Simulation summary

## trigonal Zn6Te5O (P31m)
PET-MAD-S 1.6 (machine-learned potential) results
compression modulus: 56 GPa

## tetragonal LaSF (lanthanum fluoride sulfide) (P4/nmm)
DFT (PBEsol) results
compression modulus: 102 GPa

## CoPtNiSi3 (R3m)
hybrid DFT (HSE06) results
compression modulus: 186 GPa

## trigonal MoHfTa2P4 (P3m1)
DFT (PBEsol) results
compression modulus: 199 GPa

## Pt2CuZn (Cmmm)
hybrid DFT (HSE06) results
compression modulus: 191 GPa

## orthorhombic Ga3In3As2P4 (Pmm2)
DFT (PBEsol) results
compression modulus: 70 GPa

## ZrNiCuAl (P-3m1)
hybrid DFT (HSE06) results
compression modulus: 142 GPa

## tetragonal AlGa2AsSb2 (I-4m2)
DFT (PBEsol) results
compression modulus: 68 GPa

## orthorhombic CuAuNi2 (Cmmm)
PET-OMat-S (machine-learned potential) results
compression modulus: 170 GPa

## monoclinic BiZnS2I (C2/m)
PET-OMat-S (machine-learned potential) results
compression modulus: 23 GPa

## monoclinic ordered Si0.25Ge0.75S (Cm)
r²SCAN+D3(BJ) results
compression modulus: 29 GPa

## orthorhombic Ru2TaTi (Cmcm)
DFT (PBEsol) results
compression modulus: 253 GPa

## LiSr2NSe (P4/mmm)
DFT (PBEsol) results
compression modulus: 55 GPa

## RaInO6I (P312)
PET-MAD-S 1.6 (machine-learned potential) results
compression modulus: 81 GPa

## rhombohedral Ga7P4As2Sb (R3m)
PET-OMat-S (machine-learned potential) results
compression modulus: 63 GPa

## cubic ordered Hf0.25Ti0.75C (Pm-3m)
PET-OMat-S (machine-learned potential) results
compression modulus: 244 GPa

## tetragonal PtNiRh4La2B2 (I4/mmm)
hybrid DFT (HSE06) results
compression modulus: 177 GPa

## tetragonal BiZnCa (I4/mmm)
PET-OMAD-S (machine-learned potential) results
compression modulus: 42 GPa

## NiPdSi4 (P4/mmm)
DFT (PBEsol) results
compression modulus: 146 GPa

## tetragonal Ru2ZrHfSb2 (P-4m2)
DFT (PBEsol) results
compression modulus: 153 GPa

## cubic BiTaCs2O6 (Fm-3m)
MACE-MPA-0 (machine-learned potential) results
compression modulus: 47 GPa

## orthorhombic Ni5Ti (Cmmm)
EAM (force field) results
compression modulus: 158 GPa

## InAl3P3Sb (P3m1)
MACE-MPA-0 (machine-learned potential) results
compression modulus: 73 GPa

## orthorhombic Ga2Al2InCuO8 (Imm2)
DFT (PBEsol) results
compression modulus: 179 GPa